* hexagonal ordered W0.5Mo0.5Te2 [P-6m2]: rVV10 a-axis lattice constant 3.598 Å, c-axis length 14.23 Å
* rock-salt YN [Fm-3m], neutral H interstitial, 32-atom cell: PBE displacement d_max of the most displaced host atom 0.124 Å
* tetragonal Nb2O12PbSr4Ti [P4/mmm]: revPBE calculated bandgap 0.0 eV
* monoclinic yttrium trichloride [C2/m], 2D slab, 1-layer: HSE06@PBE calculated bandgap 6.6 eV
* monoclinic Au2Cu(001) surface [C2/c], 9.1-Å-thick slab: LDA calculated bandgap 0.0 eV
* Ti2NbAl9 [C2/m], Sn substituting for Al (site 1 of 4), 1 in 18: r2SCAN density of states within about 0.4 eV of the Fermi energy 0.306 states/eV per atom
* rutile-type silicon(IV) oxide(110) surface, 6.0-Å-thick slab: PBE nearest-neighbor distance averaged over all atoms 1.717 Å, height difference between the highest and lowest nuclei in the film 5.564 Å, minimum nearest-neighbour distance 1.678 Å
* tetragonal CuO2Sn [P4mm], 2D slab, 1-layer: vdW-DF-cx density of states within about 0.2 eV of the Fermi energy 0.240 states/eV per atom
* orthorhombic ordered In0.8Ga0.2As(100) surface [Imm2], 6.5-Å-thick slab: PBE nearest-neighbor distance averaged over all atoms 2.597 Å, height difference between the highest and lowest nuclei in the film 4.899 Å, minimum nearest-neighbour distance 2.458 Å
* orthorhombic S4SnTi [Imma]: PBE+rVV10L (remark: doubtful: it includes the strain energy of another functional's geometry) formation energy per atom -0.8 eV/atom
* Sb4Se3Te3 [P-1], neutral Te vacancy (6-fold site), 30-atom cell, from the pure elements: PBE+D3(BJ) energy of formation 1.6 eV
* rhombohedral ordered KCl0.5Br0.5(11-20) surface [R-3m], 8.8-Å-thick slab: LDA ionisation energy 5.9 eV
* trigonal Rh3Si2(0001) surface [P-3m1], 15.1-Å-thick slab: PBEsol nearest-neighbor distance averaged over all atoms 2.397 Å, height difference between the highest and lowest nuclei in the film 13.18 Å, minimum nearest-neighbour distance 2.349 Å
* monoclinic Cl2NbS2 [C2/m], neutral Li_i, 30-atom supercell: LDA (remark: doubtful) net magnetic moment of the simulation cell (spin only) 0.000 μ_B, maximum local spin moment 0.000 μ_B
* rhombohedral Al4C6Hf3 [R-3m]: PBE a-axis lattice constant 3.322 Å, c-axis length 49.01 Å
* dhcp gold(0001) surface, 16.8-Å-thick slab: PBEsol specific surface energy 1.0 J m-2 [experimental value: Au (Fm-3m): mean surface energy 1.41 J/m² (at melting point, in vacuum, zero creep)]